First-principles data

Within r²SCAN+rVV10, a film of hexagonal Ti2GaC(0001) on hexagonal MoS2(0001), fit 2 is found to have a closest atomic contact across the interface of 2.41 Å and an interface dipole of -0.301 eV.
1L-MoxW1−xSe2 (x = 0.5)/1L-HfS2 was studied in r²SCAN+rVV10, where its interlayer adhesion energy equals 15.6 meV/Å², its interlayer spacing equals 3.43 Å and its interface dipole equals -0.0499 eV.
a film of hexagonal MoSe2(0001) on trigonal BaMg2Bi2(0001) was studied in r²SCAN+rVV10, where its separation work equals 0.415 J m⁻², its closest atomic contact across the interface equals 2.89 Å and its interface dipole equals 0.216 eV.
Within r²SCAN+rVV10, I-42d CuAlTe2(001) on P63/mmc MnTe(10-10) is found to have a separation work of 0.638 J m⁻², a closest atomic contact across the interface of 2.54 Å and an interface dipole of -0.127 eV.
Within r²SCAN+rVV10, a film of orthorhombic Si2CN4(100) on cubic BaSe(100) is found to have a separation work of 0.722 J m⁻², a closest atomic contact across the interface of 2.30 Å and an interface dipole of 0.502 eV.
the In0.25Ga0.75As0.5625Sb0.4375/GaAs1−xSbx (x = 0.4375) interface, strained to GaAs0.5625Sb0.4375 (110) was studied in HSE06+SOC, where its band offset CBM(second layer) − CBM(first layer) equals 0.0760 eV, its band offset VBM(first layer) − VBM(second layer) equals 0.158 eV, its calculated energy gap of the first layer equals 0.513 eV and its calculated energy gap of the second layer equals 0.747 eV.
I4/mcm CuAl2(110) on P4/mmm FePt(101) was studied in r²SCAN+rVV10, where its separation work equals 3.58 J m⁻², its closest atomic contact across the interface equals 2.46 Å and its contact potential equals -0.344 eV.
Within r²SCAN+rVV10, Pa-3 RuS2(100) on Pm-3m BaSnO3(100) is found to have a separation work of 1.08 J m⁻², a closest atomic contact across the interface of 2.55 Å and an interface dipole of -0.566 eV.
CrGe2 (space group I4/mmm, No. 139) was studied in PBEsol, where its formation energy equals -0.03 eV per atom.
Within r2SCAN, TaV2C (space group C2221) (partner: Mg(0001)) is found to have a r2SCAN work of adhesion to Mg(0001) of 2.12 J m⁻², a ratio of work of adhesion to work of cohesion for the interface with Mg(0001) (DFT-r2SCAN) of 1.74 and a r2SCAN interface energy with Mg(0001) of 1.70 J m⁻².
Within r²SCAN+rVV10 with HSE06 band edges, I-42d AgInSe2(110) on F-43m CdS(110) is found to have a band offset VBM(film) − VBM(substrate) of 0.959 eV and a band offset CBM(film) − CBM(substrate) of -0.268 eV.
PtSeS on MoSeS was studied in HSE06 with r²SCAN's spin-orbit shift, where its calculated energy gap of the bottom layer equals 1.94 eV and its calculated energy gap of the top layer equals 2.11 eV.
a film of cubic Ca(100) on monoclinic InNbO4(110) was studied in r²SCAN+rVV10, where its closest atomic contact across the interface equals 2.16 Å and its interface dipole equals -0.750 eV.
a film of orthorhombic Cu3Sn(001) on tetragonal CuInS2(101) was studied in r²SCAN+rVV10 (remark: this method failed a lab check: work of separation), where its separation work equals 0.871 J m⁻².
Within r²SCAN+rVV10, a film of monoclinic Bi2Se3O10(11-1) on cubic MgO(100) is found to have a separation work of 0.560 J m⁻², a closest atomic contact across the interface of 2.04 Å and an interface dipole of 0.585 eV.
Within r²SCAN+rVV10, a film of cubic Cu(100) on orthorhombic Sr3P4(110) (remark: this method failed a lab check: work of separation) is found to have a separation work of 1.51 J m⁻².
orthorhombic BaSiN2(010) on top of orthorhombic YScO3(001), fit 2 was studied in r²SCAN+rVV10 with HSE06 band edges, where its band offset VBM(film) − VBM(substrate) equals 1.79 eV and its band offset CBM(film) − CBM(substrate) equals -0.379 eV.
the AlxGa1−xSb (x = 0.1875)/AlxGa1−xSb (x = 0.0625) interface, strained to GaSb (001) was studied in HSE06+SOC, where its band offset CBM(second layer) − CBM(first layer) equals -0.109 eV, its band offset VBM(first layer) − VBM(second layer) equals -0.0514 eV, its calculated energy gap of the first layer equals 0.800 eV and its calculated energy gap of the second layer equals 0.640 eV.
a film of rhombohedral Sb2Te2Se(0001) on cubic InP(111)B was studied in r²SCAN+rVV10, where its separation work equals 0.414 J m⁻², its closest atomic contact across the interface equals 3.19 Å and its interface dipole equals -0.461 eV.
P-3m1 PtSe2(0001) on P42/mnm SnO2(100) was studied in r²SCAN+rVV10, where its closest atomic contact across the interface equals 2.91 Å and its interface dipole equals -1.22 eV.
a film of cubic BeS(100) on cubic CaO(100) was studied in r²SCAN+rVV10, where its separation work equals 1.77 J m⁻², its closest atomic contact across the interface equals 1.55 Å and its interface dipole equals 2.99 eV.
Within r²SCAN+rVV10 with HSE06 band edges, WS2 monolayer contacted by PdTe2 (remark: this method failed a lab check: a barrier's change between two contacts, against spectra) is found to have a Schottky barrier to the conduction band of 0.961 eV and a Schottky barrier to the valence band of 1.11 eV.
a film of rhombohedral GeTe(11-20) on tetragonal CuGaTe2(110) was studied in r²SCAN+rVV10, where its separation work equals 0.695 J m⁻², its closest atomic contact across the interface equals 2.64 Å and its interface dipole equals -0.0118 eV.
Within r²SCAN+rVV10 with HSE06 band edges, F-43m InSb(110) on Pm-3m CsPbCl3(110) is found to have a band offset VBM(film) − VBM(substrate) of 1.34 eV and a band offset CBM(film) − CBM(substrate) of -0.125 eV.